amorphous InGaZnO4, O atom (bonded to 1 In, 1 Ga and 2 Zn; 2.92 Å from the defect) at interstitial H (charge -1; as a hydroxyl; nearest metals Zn at 2.4 Å, Zn at 2.4 Å, Zn at 2.5 Å, In at 2.7 Å and Ga at 2.8 Å) by LAK on r2SCAN geometries (remark: such values missed their lab check; a learned potential made the glass; metals trap two of the electrons, and in HSE06 such forms are almost never as stable as charge +1; includes a lasting rearrangement of the glass) -> quadrupole coupling C_Q of ¹⁷O 3.76 MHz
alpha-quartz silicon dioxide in P3221, #154, platinum interstitial (Pt_i) by DD-RSH-CAM (remark: a lower state may be missing; spin-orbit coupling matters here, and is left out; less sure for a partly filled d or f shell; the carriers may be the host's own; a charge may not be stable; the host's gap may be too wide; this method missed its lab check) -> transition level above valence band (+3/+2) 1.34 eV, transition level below conduction band (+3/+2) 9.59 eV
BCl2(a) → BCl(a) + Cl(a) on the Ru(0001) surface with a preadsorbed boron density of 23.6 atoms/nm², in-plane cell area 1.02 nm² by rev-vdW-DF2 (remark: the layer has a lower arrangement that the search missed; the barrier may be too high, as the path starts above the reactants' lowest state; the surface itself rearranges; the layer rearranges into a lower form than its reference; the search may have missed a lower arrangement of the layer) -> B-Cl distance in the transition state (breaking bond) 2.39 Å, magnitude of the transition state's imaginary frequency (rigid slab) 122 cm-1, net Bader charge on the adsorbate in the transition state -0.71 e, zero-point correction to the forward barrier -0.02 eV